{"compound": "scheelite-type strontium molybdate(VI)", "method": "r2SCAN", "formation energy [eV atom⁻¹]": -2.78, "expt.": "formation enthalpy = -1559 kJ/mol, or -2.693 eV/atom (tetragonal)"}
{"compound": "monoclinic palladium diselenide(31-1) surface", "method": "r2SCAN", "surface energy γ [J/m²]": 0.61}
{"compound": "rhombohedral N3Si2Ti5(01-18) surface", "space_group": "R-3m", "method": "r2SCAN", "surface energy γ [J/m²]": 2.01}
{"compound": "A15 Mo3Os(110) surface", "method": "r2SCAN", "work function φ [eV]": 4.36}
{"compound": "chalcopyrite-type zinc germanium diphosphide", "method": "r2SCAN", "high-frequency dielectric constant": 10.56, "wavenumber of the lowest optical phonon at the Γ point [1/cm]": 102, "highest optical phonon frequency for q → 0 including the nonanalytic term [1/cm]": 400, "largest principal static dielectric constant": 12.37, "expt.": "electronic permittivity = 10.07 (chalcopyrite)"}
{"compound": "orthorhombic B4Mn2Mo(110) surface", "space_group": "Immm", "method": "r2SCAN", "work function φ [eV]": 4.73}
{"compound": "PbFCl-type FNdSe", "method": "the Bethe-Salpeter equation for an X-ray absorption spectrum (on r²SCAN's bands)", "BSE absorption cross-section at the first F K-edge peak [Mb]": 1.88}
{"compound": "tetragonal MnSnTe4Tl2", "space_group": "I-42m", "method": "r²SCAN, with PBEsol+U's ε∞", "ε(0)": 36.8}
{"compound": "monoclinic B2Cu2S3Se", "space_group": "C2", "method": "r²SCAN+rVV10", "theoretical energy band gap [eV]": 1.75}
{"compound": "HoCd2", "space_group": "P6/mmm", "method": "r2SCAN", "wavenumber of the lowest optical phonon at the Γ point [1/cm]": 70, "highest Γ-point phonon frequency without LO–TO splitting [1/cm]": 157}
{"compound": "Bi4(P2Se6)3", "space_group": "P21/c", "system": "(001) surface", "method": "r²SCAN+rVV10", "surface energy γ [J/m²]": 0.29}
{"compound": "rhombohedral F6PdSn", "space_group": "R-3", "system": "temperature: 300", "method": "HSE06", "4-phonon scattering normalised by total scattering for heat-transporting modes at 300 K (phonon Boltzmann equation, HSE06 hybrid DFT) [%]": 25.6, "phonon MFP at 50% of cumulative κL at 300 K from the HSE06 Boltzmann transport equation [nm]": 16.7}